1. La₂PbSnO₆ (R-3), +2% biaxial strain in the (0001) plane: MACE-MPA-0+D3(BJ) (machine-learned potential) strain-induced change in total energy 9.838 meV per atom, mean biaxial stress (tension positive) 4.772 GPa
2. ordered ReS₁.₂₅Se₀.₇₅ (Pm): vdW-DF-cx average DOS within approximately ±0.4 eV of the Fermi level 0.289 states/eV per atom
3. InAlPAs (Pmm2), -3% biaxial strain in the (001) plane: HSE06@PBE theoretical band gap 1.51 eV
4. ordered Ge₀.₂Si₀.₈ (Cm), -0.5% biaxial strain in the (100) plane: GFN1-xTB (tight binding) strain-induced change in total energy 0.568 meV per atom, mean biaxial stress (tension positive) -0.810 GPa
5. Li₂MnV₃O₈ (R3m), -0.5% uniaxial strain along [0001]: DFT-PBE (remark: doubtful: the gap is so narrow that the bands may be inverted) m_e* 1.70 m_0
6. Sr₂HfTiO₆ (P4/mmm): DFT-r2SCAN (remark: doubtful: it includes the strain energy of another functional's geometry) formation energy from the elements -3.59 eV per atom
7. VCrP₈ (C2): DFT-PBE theoretical band gap 0.00 eV
8. In₄NP₂As (R3m): MACE-MPA-0 (machine-learned potential) formation energy from the elements -0.04 eV per atom
9. SiO₂ (C222₁), -2% biaxial strain in the (001) plane: CHGNet 0.3.0 (machine-learned potential) strain-induced change in total energy 2.263 meV per atom, mean biaxial stress (tension positive) -1.177 GPa
10. B₃Al₂NP₄ (Cm): PET-OMAD-S (machine-learned potential) average volume per atom 15.3 Å^3/atom
11. TiSiC₂ (P3m1): DFT-PBE (remark: without LO-TO splitting) maximum zone-center phonon frequency (no LO-TO splitting) 790 cm⁻¹
12. AgReO₄ (I4₁/a): mBJ (remark: doubtful) m_h* (harmonic average over directions) 5.091 m_0
13. B2 TiRu (Pm-3m), at 6 GPa: DFT-PBEsol theoretical band gap 0.00 eV [lab value: TiRu (B2, Pm-3m) at ambient pressure: band gap 0 eV (a metal, no gap)]
14. Mg₂CdZnO₄ (Pm), -0.8% biaxial strain in the (001) plane: DFT-PBEsol (remark: doubtful) average ε_∞ 4.163, directionally averaged long-wavelength refractive index 2.040
15. W₂NbS₅Se, two-dimensional (2D) nanosheet: DFT-PBE average DOS within approximately ±0.2 eV of the Fermi level 0.354 states/eV per atom
16. Ga4AlIn3As8 (R3m): DFT-HSE06 theoretical minimum direct energy gap 1.015 eV